formula & symmetry & functional & formation energy [eV atom⁻¹] \\
\hline
Cu2 Mn1 S8 Ti3 & R-3m & r2SCAN meta-GGA & -1.23 \\